Calculated properties

According to HSE06 on r2SCAN geometries, an O atom (bonded to 2 In, 1 Ga and 1 Zn; 3.57 Å from the defect) at an O vacancy holding two H (charge +2; as one H on metal and a hydroxyl; the missing O was bonded to 2 In and 1 Ga; nearest metals Ga at 1.8 Å, In at 2.0 Å, In at 2.3 Å, In at 3.2 Å and In at 3.5 Å) in amorphous In-Ga-Zn oxide (In:Ga:Zn = 10:1:1) (remark: such values missed their lab check; a learned potential made the glass) has a nuclear quadrupole coupling constant C_Q of ¹⁷O of 3.49 MHz.
According to DFT-r2SCAN, an O atom (bonded to 3 Ga at 1.86 to 1.93 Å) (the lower in coupling of 2 such) in amorphous Ga-Zn oxide (Ga:Zn = 5:1) (defect-free, quenched sample 7) (remark: such values missed their lab check; a learned potential made the glass) has a nuclear quadrupole coupling constant C_Q of ¹⁷O of 3.09 MHz and an asymmetry parameter η of the electric field gradient tensor of 0.20.
According to HSE06 on r2SCAN geometries, an O atom (bonded to 2 In and 2 Zn; 3.24 Å from the defect) at an O vacancy holding one H (charge -1; as H on metal; the missing O was bonded to 3 In; nearest metals In at 1.8 Å, In at 2.0 Å, In at 3.0 Å, In at 3.5 Å and Zn at 3.5 Å) in a-InZnO (In:Zn = 2:1) (remark: such values missed their lab check; a learned potential made the glass; it may ionize in a larger cell; metals trap two of the electrons, and in HSE06 such forms are almost never as stable as charge +1; includes a lasting rearrangement of the glass) has a nuclear quadrupole coupling constant C_Q of ¹⁷O of 2.40 MHz.
At the DFT-r2SCAN level, an O atom (bonded to 3 Ga at 1.83 to 2.11 Å) in amorphous phase of In-Ga-Zn-O with 1:4:1 cation stoichiometry (pristine, quenched model 6) (remark: such values missed their lab check; a learned potential made the glass) shows a nuclear quadrupole coupling constant C_Q of ¹⁷O of 4.03 MHz and an asymmetry parameter η of the electric field gradient tensor of 0.21.
According to HSE06 on r2SCAN geometries, an O atom (bonded to 2 In and 1 Ga; 3.48 Å from the defect) at interstitial H (charge +1; as a hydroxyl; nearest metals Zn at 2.3 Å, Zn at 2.5 Å, Zn at 2.8 Å, Ga at 3.1 Å and Zn at 3.1 Å) in amorphous phase of In-Ga-Zn-O with 3:1:2 cation stoichiometry (remark: such values missed their lab check; a learned potential made the glass) has a nuclear quadrupole coupling constant C_Q of ¹⁷O of 3.63 MHz.
According to HSE06 on r2SCAN geometries, an O atom (bonded to 2 Ga and 1 Zn; 2.41 Å from the defect) at an O vacancy (charge +2; the missing O was bonded to 1 In, 1 Ga and 2 Zn; nearest metals Zn at 2.1 Å, Zn at 2.3 Å, Ga at 2.3 Å, In at 2.6 Å and Ga at 2.9 Å) in amorphous phase of In-Ga-Zn-O with 1:1:4 cation stoichiometry (remark: such values missed their lab check; a learned potential made the glass) has a nuclear quadrupole coupling constant C_Q of ¹⁷O of 4.79 MHz.
According to LAK on r2SCAN geometries, an O atom (bonded to 1 Ga and 2 Zn; 2.85 Å from the defect) at an O vacancy holding two H (charge 0; as two H on metals; the missing O was bonded to 1 Ga and 3 Zn; nearest metals Ga at 1.6 Å, Zn at 2.1 Å, Zn at 2.2 Å, Zn at 3.0 Å and Zn at 3.5 Å) in amorphous Ga-Zn oxide (Ga:Zn = 1:5) (remark: such values missed their lab check; a learned potential made the glass; includes a lasting rearrangement of the glass) has a nuclear quadrupole coupling constant C_Q of ¹⁷O of 4.50 MHz.
According to LAK on r2SCAN geometries, an O atom (bonded to 1 In, 1 Ga and 1 Zn; 3.43 Å from the defect) at an O vacancy (charge 0; the missing O was bonded to 1 In and 2 Ga; nearest metals In at 1.3 Å, Ga at 1.8 Å, Ga at 2.4 Å, In at 3.3 Å and Zn at 3.5 Å) in amorphous phase of In-Ga-Zn-O with 2:3:1 cation stoichiometry (remark: such values missed their lab check; a learned potential made the glass) has a nuclear quadrupole coupling constant C_Q of ¹⁷O of 4.19 MHz.
According to DFT-r2SCAN, an O atom (bonded to 4 In; 3.85 Å from the defect) at an O vacancy holding one H (charge -1; as H on metal; the missing O was bonded to 2 In and 2 Zn; nearest metals Zn at 1.8 Å, In at 1.9 Å, In at 1.9 Å, Zn at 2.5 Å and Zn at 3.1 Å) in amorphous In-Ga-Zn oxide (In:Ga:Zn = 5:1:6) (remark: such values missed their lab check; a learned potential made the glass; the structure isn't a minimum in HSE06; metals trap two of the electrons, and in HSE06 such forms are almost never as stable as charge +1) has a nuclear quadrupole coupling constant C_Q of ¹⁷O of -1.80 MHz and an asymmetry parameter η of the electric field gradient tensor of 0.45.
According to HSE06 on r2SCAN geometries, an O atom (bonded to 2 In and 2 Zn at 1.97 to 2.21 Å) in amorphous phase of In-Ga-Zn-O with 3:2:1 cation stoichiometry (pristine, quenched model 3) (remark: such values missed their lab check; a learned potential made the glass) has a nuclear quadrupole coupling constant C_Q of ¹⁷O of 3.17 MHz.
According to HSE06 on r2SCAN geometries, an O atom (bonded to 2 In and 1 Ga; 2.59 Å from the defect) at interstitial H (charge -1; as a hydroxyl; nearest metals In at 2.5 Å, Ga at 2.7 Å, In at 2.8 Å, In at 2.8 Å and In at 3.1 Å) in a-InGaO (In:Ga = 3:1) (remark: such values missed their lab check; a learned potential made the glass; metals trap two of the electrons, and in HSE06 such forms are almost never as stable as charge +1) has a nuclear quadrupole coupling constant C_Q of ¹⁷O of 5.22 MHz.
At the LAK on r2SCAN geometries level, an O atom (bonded to 1 In and 2 Ga; to 2 In and 1 Ga without the defect; 3.95 Å from the defect) at an O vacancy (charge 0; the missing O was bonded to 4 In; nearest metals In at 1.7 Å, In at 1.9 Å, In at 2.3 Å, In at 2.4 Å and Ga at 3.5 Å) in a-InGaO (In:Ga = 2:1) (remark: such values missed their lab check; a learned potential made the glass; it may ionize in a larger cell; the sign means little, as η is near 1) shows a nuclear quadrupole coupling constant C_Q of ¹⁷O of 4.24 MHz.
According to DFT-r2SCAN, an O atom (bonded to 4 Zn at 1.93 to 2.03 Å) in a-InZnO (In:Zn = 1:2) (pristine, quenched model 7) (remark: such values missed their lab check; a learned potential made the glass) has a nuclear quadrupole coupling constant C_Q of ¹⁷O of -2.68 MHz and an asymmetry parameter η of the electric field gradient tensor of 0.43.
At the LAK on r2SCAN geometries level, an O atom (bonded to 1 In and 3 Zn; 2.91 Å from the defect) at an O vacancy holding two H (charge 0; as two H on metals; the missing O was bonded to 2 In and 2 Zn; nearest metals Zn at 1.9 Å, In at 2.2 Å, In at 2.5 Å, Zn at 2.7 Å and Zn at 3.6 Å) in a-InZnO (In:Zn = 1:5) (remark: such values missed their lab check; a learned potential made the glass) shows a nuclear quadrupole coupling constant C_Q of ¹⁷O of -2.14 MHz.
According to LAK on r2SCAN geometries, an O atom (bonded to 2 In and 1 Ga; 3.60 Å from the defect) at interstitial H (charge -1; as a hydroxyl; nearest metals Ga at 2.3 Å, Zn at 2.6 Å, Ga at 2.6 Å, In at 2.8 Å and In at 2.8 Å) in amorphous phase of In-Ga-Zn-O with 2:1:3 cation stoichiometry (remark: such values missed their lab check; a learned potential made the glass; metals trap two of the electrons, and in HSE06 such forms are almost never as stable as charge +1; includes a lasting rearrangement of the glass) has a nuclear quadrupole coupling constant C_Q of ¹⁷O of 3.82 MHz.
According to DFT-r2SCAN, an O atom (bonded to 3 Ga; to 2 Ga without the defect; 2.45 Å from the defect) at interstitial H (charge -1; as H on metal; nearest metals Ga at 1.6 Å, Ga at 2.3 Å, Ga at 2.4 Å, Ga at 2.9 Å and In at 3.2 Å) in a-InGaO (In:Ga = 1:5) (remark: such values missed their lab check; a learned potential made the glass; usually not the lowest form at this charge) has a nuclear quadrupole coupling constant C_Q of ¹⁷O of 6.10 MHz and an asymmetry parameter η of the electric field gradient tensor of 0.81.